Computed values

LDA+SOC run on RaSrBr4 [R-3m], +1% biaxial strain in the (0001) plane finished: calculated smallest direct gap = 3.829 eV